Calculated properties

Task: estimate the LDA result for CoAg3C6P6 (P-31m) (remark: doubtful: it relaxed to a cell whose proportions differ from the given one's by over 8%).
Answer: electron effective mass 3.31 m0

Q: What does r2SCAN+D3(BJ) give for magnesium germanium nitride (R3m)?
A: The electron effective mass is 0.16 m0.